Computed values

ZnHf4InC2 (P-6m2) was studied in SevenNet-0 (machine-learned potential), where its elastic tensor component C44 equals 43.12 GPa, its Poisson's ratio (Voigt–Reuss–Hill average) equals 0.328, its longitudinal sound speed in the polycrystalline material equals 4.089 km s⁻¹, its transverse elastic wave velocity in the polycrystal equals 2.068 km s⁻¹ and its θ_D from the mean sound velocity equals 267.1 K.